Cs$_2$SrSn$_2$S$_4$ (C2/m) was studied in PBEsol, where its bulk elastic modulus equals 24 GPa.

Within MACE-MPA-0+D3(BJ) (machine-learned potential), Cu2ZrS3 (P21/m) (remark: doubtful: the cell is unstable against strain in DFT) is found to have a bulk elastic modulus of 61 GPa.

Within MACE-MPA-0 (machine-learned potential), FeCoNi$_3$ (Cm) is found to have a bulk elastic modulus of 197 GPa.

La$_2$Rh$_2$In (Cmce) was studied in SevenNet-l3i5 (machine-learned potential) (remark: doubtful: it relaxed to a cell whose proportions differ from the given one's by over 8%), where its bulk elastic modulus equals 74 GPa.

Si5C3Sn2 (Cm) was studied in MACE-MPA-0 (machine-learned potential), where its bulk elastic modulus equals 108 GPa.

Nb$_4$Ru$_4$CN$_3$ (I4mm) was studied in PET-OMat-S (machine-learned potential), where its bulk elastic modulus equals 277 GPa.

NaLiCaBr$_4$ (Cm) was studied in PBEsol+D3(BJ), where its bulk elastic modulus equals 25 GPa.

Within HSE06, KHBr$_2$ (I4/mcm) is found to have a bulk elastic modulus of 12 GPa.

Within MACE-MPA-0 (machine-learned potential), NbMo$_6$ (R$\bar{3}$m) is found to have a bulk elastic modulus of 308 GPa.

Within rigid-ion Morse (force field), ordered Sn$_{0.5}$Si$_{0.25}$Ge$_{0.25}$O$_2$ (I$\bar{4}$m2) is found to have a bulk elastic modulus of 208 GPa.

Within r²SCAN, BaSrSnGeN4 (I-4) is found to have a bulk elastic modulus of 101 GPa.

Ta$_2$VFe (P4/mmm) was studied in PBEsol, where its bulk elastic modulus equals 226 GPa.

Hf4Ti3CN6 (R3m) was studied in PET-OMAD-S (machine-learned potential), where its bulk elastic modulus equals 254 GPa.

Within PET-OMAD-S (machine-learned potential), Sr4YPt4 (C2/m) (remark: doubtful: it relaxed to a cell whose proportions differ from the given one's by over 8%) is found to have a bulk elastic modulus of 52 GPa.

Within HISS, LaYSc$_2$Zn$_2$In$_2$ (P$\bar{4}$m2) is found to have a bulk elastic modulus of 63 GPa.

TiTaGe (I4/mmm) was studied in PET-OMat-S (machine-learned potential), where its bulk elastic modulus equals 142 GPa.

InBP$_2$ (R3m) was studied in PET-MAD-S 1.6 (machine-learned potential), where its bulk elastic modulus equals 89 GPa.

Within PET-OMat-S (machine-learned potential), Ca$_2$Mg$_2$Ag$_5$Au$_3$In$_4$ (Cm) is found to have a bulk elastic modulus of 53 GPa.

Sc$_4$HfNi$_5$ (P4/mmm) was studied in MACE-MPA-0 (machine-learned potential), where its bulk elastic modulus equals 109 GPa.

MgMo$_2$Si$_2$ (P4/mbm) was studied in PET-OMAD-S (machine-learned potential), where its bulk elastic modulus equals 174 GPa.

Within MACE-MPA-0 (machine-learned potential), Ag$_4$ZnIn$_2$ (C2/m) is found to have a bulk elastic modulus of 59 GPa.

Au$_3$TaS$_4$ (P$\bar{4}$3m) was studied in r²SCAN, where its bulk elastic modulus equals 37 GPa.

Mg5Zr2Ta2 (Immm) was studied in r²SCAN, where its bulk elastic modulus equals 67 GPa.

SrInGeH (P3m1) was studied in r²SCAN, where its bulk elastic modulus equals 45 GPa.

MgRhSb (F$\bar{4}$3m) was studied in PBEsol, where its bulk elastic modulus equals 107 GPa.

Within PET-OMat-S (machine-learned potential), Nb$_4$VMn$_5$ (P4/mmm) is found to have a bulk elastic modulus of 207 GPa.

Within MACE-MPA-0 (machine-learned potential), Li$_2$Cu$_2$TiS$_4$ (I$\bar{4}$2m) is found to have a bulk elastic modulus of 39 GPa.

Within PET-OMAD-S (machine-learned potential), Ag$_2$CdSiSeTe$_3$ (P1) is found to have a bulk elastic modulus of 46 GPa.

ordered Ba$_{0.5}$Sr$_{0.5}$CuSi (P$\bar{3}$m1) was studied in PET-OMAD-S (machine-learned potential), where its bulk elastic modulus equals 55 GPa.

Within PBEsol, ordered Ta$_{0.5}$Nb$_{0.5}$Pd$_5$Ag$_2$ (Cmmm) is found to have a bulk elastic modulus of 182 GPa.

SrOsO$_3$ (C2/m) was studied in MACE-MPA-0 (machine-learned potential), where its bulk elastic modulus equals 82 GPa.

Fe5Co3Pd2 (P4/mmm) was studied in PET-OMat-S (machine-learned potential), where its bulk elastic modulus equals 168 GPa.